Calculated properties

| crystal | symmetry | system | functional | remark | result | lab value |
|---|---|---|---|---|---|---|
| CuInSiTe₄ | I4̄ | Pb incorporated on the In sublattice, on 1 of 5 sublattice sites | PBEsol | - | substitutional energy 0.9 eV | - |
| Sc3SiSe | - | (100) film, about 15 Å thick (on the ordered crystal's own axes) | r2SCAN | - | theoretical band gap 0.0 eV | - |
| Sr₂RhZn | R3m | neutral Sr monovacancy (site 2 of 2), supercell size: 28 atoms, reference: pure elements | PET-OMat-S (machine-learned potential) | - | defect formation energy 1.8 eV | - |
| LaHfGe₃ | P6₃/mmc | - | HSE06 | doubtful: it includes the strain energy of another functional's geometry | E_f -0.8 eV per atom | - |
| InGaTe3 | Cc | (010) surface, 6.4 Å film | PBEsol | - | electron affinity (EA) 4.6 eV | - |
| La₆CN₂O₃ | C2/m | - | HSE06 | - | E_f -2.0 eV per atom | - |
| Y₄Ru₂Ag | - | (0001)-cut slab, ≈8-Å-thick layer with the outermost Y substituted by Gd, indices in the ordered crystal's lattice basis | r2SCAN | - | theoretical band gap 0.0 eV | - |
| SbVS4 | C2/m | - | r2SCAN+D3(BJ) | - | lattice parameter a 13.06 Å; unit-cell parameter b 3.494 Å; c-axis lattice parameter 6.240 Å; density 3.978 g/cm3; mean NN distance 2.447 Å; lattice parameter β (conventional cell) 118.0 degrees | - |
| PtNi3Ge2 | P4mm | Ga substituting for Ge (next to 5 Ni and 4 Pt), 1 in 8 | HSEsol | - | N(E) within ~0.4 eV of E_F 0.142 states/eV per atom | - |
| BaPdGeSi₂ | I4mm | - | rev-vdW-DF2 | - | C33 115.1 GPa; C44 46.69 GPa; isotropic Poisson ratio (VRH) 0.262; aggregate compressional wave velocity V_P 4.697 km/s; polycrystalline transverse sound velocity 2.667 km/s; Debye temperature from elastic constants 319.6 K | - |
| Ti₂CoPd | P4/mmm | (110) facet, 4.0 Å slab | r2SCAN+rVV10 | doubtful | work function 4.1 eV | - |
| Rb2TeBr6 | I4/m | (101) surface, 6.2 Å film | PBEsol | - | electron affinity (EA) 3.9 eV | - |
| BeCdSe2 | Pmn21 | - | PET-MAD-S 1.6 (machine-learned potential) | - | B_0 58 GPa | - |
| ordered HfS₁.₅Se₀.₅ | P3̄m1 | nanosheet, number of layers: 2 | HSEsol | - | theoretical band gap 1.5 eV | - |
| InSn₅ | Cmmm | (010) facet, 21.6 Å slab | BEEF-vdW | doubtful | surface energy σ 0.4 J/m^2 | - |
| MgRuGa | Amm2 | (100) surface, 14.7 Å film | LDA | doubtful: it includes the strain energy of another functional's geometry | surface energy σ 1.5 J/m^2 | - |
| Ti₆CoNi₂Pd₃ | Cmmm | - | HSE12 | - | theoretical band gap 0.0 eV | - |
| Rh₄Co | I4/m | - | HSE06 | - | theoretical band gap 0.0 eV | - |
| TiMo3S4Se4 | P3m1 | Cl substituting for S (site 1 of 4), 1 in 16 | rVV10 | - | N(E) within ~0.4 eV of E_F 0.313 states/eV per atom | - |
| Au5Cu3 | P4/mmm | (110) surface, 10.0 Å film | r2SCAN+SOC | - | N(E) within ~0.2 eV of E_F 0.276 states/eV per atom | - |
| CaScCu2Ge2 | P-3m1 | (11-20) surface, 6.3 Å film | r2SCAN+SOC | - | work function 4.1 eV | - |
| Li₂MgIn | Fm3̄m | (110) facet, 7.0 Å slab | PBEsol | - | N(E) within ~0.2 eV of E_F 0.453 states/eV per atom | - |
| AuNiBi₂ | P3̄m1 | neutral Bi monovacancy, supercell size: 36 atoms | PBEsol | doubtful | N(E) within ~0.4 eV of E_F 0.517 states/eV per atom | - |
| CdIn₂Sn₆ | Immm | - | PBEsol | - | N(E) within ~0.4 eV of E_F 0.505 states/eV per atom; mixing enthalpy with respect to I4/mmm CdIn₈ and I4/mmm CdSn₈ 1.933 meV/atom | - |
| Y₅Au₄Al | P4/mmm | (110) facet, 10.1 Å slab | HSE06 | doubtful | N(E) within ~0.2 eV of E_F 0.630 states/eV per atom | - |
| Sc4SbTe3 | C2/m | Se substituting for Te (site 1 of 2), 1 in 18 | r2SCAN | - | lattice parameter a 8.312 Å; unit-cell parameter b 11.75 Å; c-axis lattice parameter 4.149 Å; mean dopant–neighbour distance over the 6 closest atoms 2.793 Å; relative change in volume per atom -0.970 % | - |
| ScCoIn₅ | P4/mmm | Ni incorporated on the Co sublattice, on 1 of 4 sublattice sites | HSE06 | - | substitutional energy -1.0 eV | - |
| ordered ZnS₀.₇₅Te₀.₂₅ | Cm | neutral Te monovacancy (site 1 of 2), supercell size: 32 atoms | HSE06 | - | theoretical largest E_g near the Fermi energy 1.951 eV; theoretical HOMO-LUMO gap 1.951 eV | - |
| TaNbC | Pmc2₁ | - | PET-OMat-S (machine-learned potential) | - | E_f -0.6 eV per atom | - |
| BaBi₂O₆ | Fddd | W incorporated on the Bi sublattice, on 1 of 8 sublattice sites | WC | - | theoretical largest E_g near the Fermi energy 1.171 eV; theoretical HOMO-LUMO gap 0.000 eV | undoped BaBi2O6 (PbSb2O6 type, P-31m): band gap 1.93 eV |
| RhCu₃ | I4/mmm | Fe incorporated on the Cu sublattice (site 1 of 2), on 1 of 24 sublattice sites | r2SCAN | - | substitutional energy -0.1 eV | - |
| CsRbBi2S4 | C2 | (100) surface, 19.6 Å film | HSE06 | - | E_vac − E_VBM 5.2 eV | - |